Computed values

crystal & space group & functional & remark & formation energy [eV/atom] \\
\hline
BeHg$_3$S$_4$ & I$\bar{4}$2m & DFT-HSE06 & doubtful: it includes the strain energy of another functional's geometry & -0.42 \\
TiV$_2$C$_2$ & Immm & r2SCAN-L & - & -0.73 \\
PbHgTe$_2$ & C2/m & DFT-r2SCAN & - & -0.25 \\
Hf3C2N & P-3m1 & PET-OMat-S (machine-learned potential) & - & -1.34 \\
FePdAs & P4/nmm & rVV10 & - & -0.14 \\
YTe & P-6m2 & DFT-PBEsol & - & -1.36 \\
TiMnCo4Pb2 & P4/nmm & DFT-PBEsol & - & 0.10 \\
Mg$_2$Nb$_2$O$_7$ & C2/m & DFT-PBEsol & - & -2.76 \\
Na4AuI5 & R-3m & SevenNet-0 (machine-learned potential) & - & -1.08 \\
TaMnPtRh & I-4m2 & DFT-PBEsol & - & -0.51 \\
MnWCr$_{10}$ & P$\bar{1}$ & PET-OMat-S (machine-learned potential) & - & 0.04 \\
MgPb$_3$S$_4$ & R$\bar{3}$m & PET-OMAD-S (machine-learned potential) & - & -0.75 \\